First-principles data

| Formula | Symmetry | Theory | Remark | Hole mass (harmonic mean over directions) [m_e] |
|---|---|---|---|---|
| BaSrTi2O6 | R3m | mBJ | doubtful | 1.701 |
| Nb2TaSe6H3 | Cm, monoclinic | r2SCAN+rVV10 | - | 0.958 |